At the transition-state theory on RPBE//r2SCAN+rVV10 level, the reaction Si2Cl6(g) + H* → SiCl3* + SiHCl3(g) (exchange with a surface group; the two bonds swap partners) at a surface Ge atom on hydrogen-covered germanium (110) surface (cell cross-section 1.36 nm² parallel to the surface) (remark: not checked against measurements) shows a lg(r/s⁻¹) per free surface site, gas → TS, 1 Torr, 300 °C of -29.2, a lg(r/s⁻¹) per free surface site, gas → TS, 1 Torr, 400 °C of -24.8 and a lg(r/s⁻¹) per free surface site, gas → TS, 1 Torr, 500 °C of -21.5.